Calculated properties

BaFeO3 [I4/mmm] was studied in DFT (r2SCAN), where its calculated density equals 6.45 g/cc, its E_compound − E_competing phases equals 58 meV/atom, its atomization energy per atom equals 5.25 eV atom⁻¹ and its Fermi-level density of states equals 0.11 per eV per atom. Measurements on BaFeO3 (perovskite type) find a density of 6.303 g/cm³ (X-ray cell volume). Within r2SCAN+U, Cu2FeVO4 [P-1, #2] is found to have a calculated density of 5.45 g/cc and an E_compound − E_competing phases of 26 meV/atom. K2PtAs2 [Cmcm, #63] (NM calculation) was studied in DFT (PBE), where its calculated density equals 4.82 g/cc and its atomization energy per atom equals 3.15 eV atom⁻¹. TlFe2Se2 [C2/m, #12] was studied in r2SCAN+rVV10, where its calculated density equals 7.50 g/cc, its E_compound − E_competing phases equals 53 meV/atom and its atomization energy per atom equals 3.85 eV atom⁻¹. Within DFT (r2SCAN), ScTaVB6 [P6mm, #183] is found to have a calculated density of 7.10 g/cc, an E_compound − E_competing phases of 32 meV/atom, an atomization energy per atom of 6.83 eV atom⁻¹ and a Fermi-level density of states of 0.24 per eV per atom. Within DFT (r2SCAN), LuPt2Ga [Cmcm, #63] is found to have a calculated density of 15.12 g/cc, an E_compound − E_competing phases of 9 meV/atom, an atomization energy per atom of 5.76 eV atom⁻¹ and a Fermi-level density of states of 0.46 per eV per atom. Within DFT (r2SCAN), Cs2SeO3 [Pnma] is found to have a calculated density of 4.34 g/cc, an E_compound − E_competing phases of -60 meV/atom and an atomization energy per atom of 3.66 eV atom⁻¹. Within r2SCAN+rVV10, NiPdAs [P-62m, #189] is found to have a calculated density of 9.76 g/cc, an atomization energy per atom of 4.46 eV atom⁻¹ and a Fermi-level density of states of 0.614 per eV per atom. Experiment gives NiPdAs (majakite) a density of 10.5 g/cm³ (calculated from cell, X-ray). Rb2HfBr6 [Fm-3m, #225] was studied in DFT (PBE), where its calculated density equals 4.16 g/cc, its E_compound − E_competing phases equals -54 meV/atom and its atomization energy per atom equals 3.45 eV atom⁻¹. KCuS [Pnma, #62] was studied in DFT (r2SCAN), where its calculated density equals 2.49 g/cc, its E_compound − E_competing phases equals 12 meV/atom and its atomization energy per atom equals 3.42 eV atom⁻¹. Within DFT (r2SCAN), Hf3W3In2 [P4/mmm, #123] is found to have a calculated density of 13.96 g/cc, an E_compound − E_competing phases of 126 meV/atom, an atomization energy per atom of 6.05 eV atom⁻¹ and a Fermi-level density of states of 0.75 per eV per atom. LiNi3Si2O8 [R-3m, #166] was studied in r2SCAN+U, where its calculated density equals 4.81 g/cc, its E_compound − E_competing phases equals 44 meV/atom and its Fermi-level density of states equals 0.41 per eV per atom. LiCaVO4 [Imma] was studied in DFT (r2SCAN), where its calculated density equals 3.06 g/cc and its atomization energy per atom equals 5.67 eV atom⁻¹. VI2Br [Cmcm, #63] was studied in r2SCAN+rVV10, where its calculated density equals 4.87 g/cc, its E_compound − E_competing phases equals 19 meV/atom, its atomization energy per atom equals 3.17 eV atom⁻¹ and its Fermi-level density of states equals 0.25 per eV per atom. CsTlO2 [P4_12_12, #92] was studied in r2SCAN+rVV10, where its calculated density equals 7.30 g/cc, its E_compound − E_competing phases equals 8 meV/atom and its atomization energy per atom equals 3.34 eV atom⁻¹. Cr3Hf4S8 [C2/m, #12] was studied in DFT (r2SCAN), where its calculated density equals 7.02 g/cc, its E_compound − E_competing phases equals 77 meV/atom, its atomization energy per atom equals 5.34 eV atom⁻¹ and its Fermi-level density of states equals 0.26 per eV per atom.